wurtzite Al0.67Sc0.33N with 2.08% Ca on the cation sublattice and 2.08% O on the anion sublattice, fully relaxed, single Al31Sc16CaN47O SQS by r2SCAN+rVV10 (remark: this method missed its lab check) => high-frequency relative permittivity ε∞ perpendicular to c 4.97, high-frequency dielectric constant parallel to the c axis 5.19
GaN (wurtzite, P6_3mc), (0001)-oriented film, -2% biaxial strain by DFT-LDA (remark: the same calculation in r2SCAN+rVV10 missed its lab check) => high-frequency relative permittivity ε∞ perpendicular to c 5.49, high-frequency dielectric constant parallel to the c axis 5.84
wurtzite AlN co-doped with Zn (8.33% of cation sites) and Ti (8.33% of cation sites), (0001) film, equibiaxial strain -2%, one SQS realization, cell contents Al40Zn4Ti4N48 by GGA-PBEsol (remark: the same calculation in r2SCAN+rVV10 missed its lab check) => high-frequency relative permittivity ε∞ perpendicular to c 5.08, high-frequency dielectric constant parallel to the c axis 5.59
wurtzite AlN with Zn on 4.17% of the cation sites and Sn on 4.17% of the cation sites, stress-free, one quasi-random Al44Zn2Sn2N48 cell by r2SCAN meta-GGA (remark: the same calculation in r2SCAN+rVV10 missed its lab check) => high-frequency relative permittivity ε∞ perpendicular to c 4.35, high-frequency dielectric constant parallel to the c axis 4.55
wurtzite-type GaN with ytterbium substituted on 25% of the cation sites, fully relaxed, single Ga36Yb12N48 SQS by HSE06 hybrid DFT (remark: the same calculation in r2SCAN+rVV10 missed its lab check) => high-frequency relative permittivity ε∞ perpendicular to c 5.38, high-frequency dielectric constant parallel to the c axis 5.49
wurtzite AlN with Si on 8.33% of the cation sites and C on 8.33% of the anion sites, stress-free, one quasi-random Al44Si4C4N44 cell by HSE06 hybrid DFT (remark: the same calculation in r2SCAN+rVV10 missed its lab check) => high-frequency relative permittivity ε∞ perpendicular to c 4.31, high-frequency dielectric constant parallel to the c axis 4.51
wurtzite Al0.67Sc0.33N with Ca on 4.17% of the cation sites and Ti on 4.17% of the cation sites, stress-free, one quasi-random Al28Sc16Ti2Ca2N48 cell by r2SCAN meta-GGA (remark: the same calculation in r2SCAN+rVV10 missed its lab check) => high-frequency relative permittivity ε∞ perpendicular to c 5.16, high-frequency dielectric constant parallel to the c axis 5.43
wurtzite-type Al0.75Sc0.25N with gallium substituted on 16.7% of the cation sites, (0001) film, equibiaxial strain -2%, one SQS realization, cell contents Al28Sc12Ga8N48 by r2SCAN meta-GGA (remark: the same calculation in r2SCAN+rVV10 missed its lab check) => high-frequency relative permittivity ε∞ perpendicular to c 4.93, high-frequency dielectric constant parallel to the c axis 5.14
wurtzite GaN with Sr on 12.5% of the cation sites and Sn on 12.5% of the cation sites, stress-free, one quasi-random Ga36Sr6Sn6N48 cell by r2SCAN+rVV10 (remark: this method missed its lab check; the gap is narrow, which makes responses unsure) => high-frequency relative permittivity ε∞ perpendicular to c 6.16, high-frequency dielectric constant parallel to the c axis 6.30
wurtzite GaN co-doped with Mg (25% of cation sites) and Si (25% of cation sites), fully relaxed, single Ga24Mg12Si12N48 SQS by GGA-PBEsol (remark: the same calculation in r2SCAN+rVV10 missed its lab check) => high-frequency relative permittivity ε∞ perpendicular to c 5.26, high-frequency dielectric constant parallel to the c axis 5.44
wurtzite-type Al0.67Sc0.33N with yttrium substituted on 12.5% of the cation sites, fully relaxed, single Al26Sc16Y6N48 SQS by HSE06 hybrid DFT (remark: the same calculation in r2SCAN+rVV10 missed its lab check) => high-frequency relative permittivity ε∞ perpendicular to c 5.00, high-frequency dielectric constant parallel to the c axis 5.21
wurtzite AlN co-doped with Ga (12.5% of cation sites) and Gd (12.5% of cation sites), fully relaxed, single Al36Ga6Gd6N48 SQS by r2SCAN meta-GGA (remark: the same calculation in r2SCAN+rVV10 missed its lab check) => high-frequency relative permittivity ε∞ perpendicular to c 4.84, high-frequency dielectric constant parallel to the c axis 4.96
hexagonal wurtzite ZnO with 4.17% oxygen deficiency in the form of uncompensated vacancies, no applied stress or strain, modeled with a Zn48O46 cell by DFT-LDA (remark: the same calculation in r2SCAN+rVV10 missed its lab check) => high-frequency relative permittivity ε∞ perpendicular to c 4.94, high-frequency dielectric constant parallel to the c axis 5.04
wurtzite GaN with Ca on 8.33% of the cation sites and Ge on 8.33% of the cation sites, stress-free, one quasi-random Ga40Ca4Ge4N48 cell by DFT-LDA (remark: the same calculation in r2SCAN+rVV10 missed its lab check) => high-frequency relative permittivity ε∞ perpendicular to c 5.84, high-frequency dielectric constant parallel to the c axis 6.01
wurtzite AlN co-doped with Sr (12.5% of cation sites) and Sn (12.5% of cation sites), fully relaxed, single Al36Sr6Sn6N48 SQS by DFT-LDA (remark: the same calculation in r2SCAN+rVV10 missed its lab check) => high-frequency relative permittivity ε∞ perpendicular to c 5.34, high-frequency dielectric constant parallel to the c axis 5.52
wurtzite-type AlN with gadolinium substituted on 16.7% of the cation sites, (0001) film, equibiaxial strain 0%, one SQS realization, cell contents Al40Gd8N48 by GGA-PBEsol (remark: the same calculation in r2SCAN+rVV10 missed its lab check) => high-frequency relative permittivity ε∞ perpendicular to c 5.29, high-frequency dielectric constant parallel to the c axis 5.44
wurtzite-type GaN with gadolinium substituted on 41.7% of the cation sites, fully relaxed, single Ga28Gd20N48 SQS by DFT-LDA (remark: the same calculation in r2SCAN+rVV10 missed its lab check) => high-frequency relative permittivity ε∞ perpendicular to c 6.94, high-frequency dielectric constant parallel to the c axis 6.94
wurtzite-type AlN with scandium substituted on 27.1% of the cation sites, (0001) film, equibiaxial strain 0%, one SQS realization, cell contents Al35Sc13N48 by GGA-PBEsol (remark: the same calculation in r2SCAN+rVV10 missed its lab check) => high-frequency relative permittivity ε∞ perpendicular to c 5.25, high-frequency dielectric constant parallel to the c axis 5.53
wurtzite Al0.75Sc0.25N co-doped with Ca (4.17% of cation sites) and Hf (4.17% of cation sites), fully relaxed, single Al32Sc12Hf2Ca2N48 SQS by r2SCAN meta-GGA (remark: the same calculation in r2SCAN+rVV10 missed its lab check) => high-frequency relative permittivity ε∞ perpendicular to c 4.95, high-frequency dielectric constant parallel to the c axis 5.17
wurtzite GaN co-doped with Ca (12.5% of cation sites) and Si (12.5% of cation sites), fully relaxed, single Ga36Ca6Si6N48 SQS by HSE06 hybrid DFT (remark: the same calculation in r2SCAN+rVV10 missed its lab check) => high-frequency relative permittivity ε∞ perpendicular to c 5.04, high-frequency dielectric constant parallel to the c axis 5.13
wurtzite-type ZnO with calcium substituted on 8.33% of the cation sites, (0001) film, equibiaxial strain +3%, one SQS realization, cell contents Zn44Ca4O48 by r2SCAN+rVV10 (remark: this method missed its lab check) => high-frequency relative permittivity ε∞ perpendicular to c 4.27, high-frequency dielectric constant parallel to the c axis 4.24
wurtzite-type Al0.75Sc0.25N with gallium substituted on 8.33% of the cation sites, (0001) film, equibiaxial strain +1%, one SQS realization, cell contents Al32Sc12Ga4N48 by r2SCAN meta-GGA (remark: the same calculation in r2SCAN+rVV10 missed its lab check) => high-frequency relative permittivity ε∞ perpendicular to c 4.89, high-frequency dielectric constant parallel to the c axis 5.10
Hf-doped wurtzite AlN with Hf on 6.25% of cation sites and charge-compensating vacancies on 2.08% of cation sites, (0001) film, equibiaxial strain +3%, one SQS realization, cell contents Al44Hf3N48 by GGA-PBEsol (remark: the same calculation in r2SCAN+rVV10 missed its lab check) => high-frequency relative permittivity ε∞ perpendicular to c 4.86, high-frequency dielectric constant parallel to the c axis 5.09
wurtzite Al0.75Sc0.25N with 2.08% Be on the cation sublattice and 2.08% O on the anion sublattice, fully relaxed, single Al35Sc12BeN47O SQS by r2SCAN meta-GGA (remark: the same calculation in r2SCAN+rVV10 missed its lab check) => high-frequency relative permittivity ε∞ perpendicular to c 4.73, high-frequency dielectric constant parallel to the c axis 4.96
wurtzite-type Al0.75Sc0.25N with gallium substituted on 16.7% of the cation sites, fully relaxed, single Al28Sc12Ga8N48 SQS by HSE06 hybrid DFT (remark: the same calculation in r2SCAN+rVV10 missed its lab check) => high-frequency relative permittivity ε∞ perpendicular to c 4.75, high-frequency dielectric constant parallel to the c axis 4.94
wurtzite GaN co-doped with Zn (6.25% of cation sites) and Mo (2.08% of cation sites), fully relaxed, single Ga44Zn3MoN48 SQS by DFT-LDA (remark: the same calculation in r2SCAN+rVV10 missed its lab check) => high-frequency relative permittivity ε∞ perpendicular to c 6.05, high-frequency dielectric constant parallel to the c axis 6.36
indium-doped wurtzite AlN (16.7% of cation sites) with dopants only in alternate basal planes, no applied stress or strain, modeled with an Al40In8N48 cell by r2SCAN meta-GGA (remark: the same calculation in r2SCAN+rVV10 missed its lab check) => high-frequency relative permittivity ε∞ perpendicular to c 4.56, high-frequency dielectric constant parallel to the c axis 4.78
hexagonal wurtzite Zn0.67Mg0.33O with 6.25% oxygen deficiency in the form of uncompensated vacancies, fully relaxed, single Zn32Mg16O45 SQS by DFT-LDA (remark: the same calculation in r2SCAN+rVV10 missed its lab check) => high-frequency relative permittivity ε∞ perpendicular to c 4.27, high-frequency dielectric constant parallel to the c axis 4.40
wurtzite-type ZnO with beryllium substituted on 25% of the cation sites, (0001) film, equibiaxial strain +1%, one SQS realization, cell contents Zn36Be12O48 by DFT-LDA (remark: the same calculation in r2SCAN+rVV10 missed its lab check) => high-frequency relative permittivity ε∞ perpendicular to c 4.22, high-frequency dielectric constant parallel to the c axis 4.30
wurtzite Al0.67Sc0.33N:Mg (6.25% of cation sites) with compensating N vacancies (2.08% of N sites), fully relaxed, single Al29Sc16Mg3N47 SQS by r2SCAN+rVV10 (remark: this method missed its lab check) => high-frequency relative permittivity ε∞ perpendicular to c 5.06, high-frequency dielectric constant parallel to the c axis 5.35
wurtzite-type GaN with ytterbium substituted on 33.3% of the cation sites, fully relaxed, single Ga32Yb16N48 SQS by DFT-LDA (remark: the same calculation in r2SCAN+rVV10 missed its lab check) => high-frequency relative permittivity ε∞ perpendicular to c 6.24, high-frequency dielectric constant parallel to the c axis 6.38
wurtzite-type GaN with gadolinium substituted on 16.7% of the cation sites, (0001) film, equibiaxial strain -1%, one SQS realization, cell contents Ga40Gd8N48 by r2SCAN meta-GGA (remark: the same calculation in r2SCAN+rVV10 missed its lab check) => high-frequency relative permittivity ε∞ perpendicular to c 5.82, high-frequency dielectric constant parallel to the c axis 5.97